## Si: silicon with 1 Al added and 3 Si removed, in charge state +1, structure bb2fb3
r2SCAN meta-GGA results
energy from the start: 0.26 eV

## HfO2: monoclinic HfO2 with 1 N and 1 O added, in charge state −1, structure 63dcc6
PBEsol results
energy from the start: -0.38 eV